Crystal; Space group; Case; Functional; Density of states within about 0.4 eV of the Fermi level [states/eV per atom]
CoSn2; I4/mcm; Fe substituting for Co, 1 in 8; HSE06; 0.312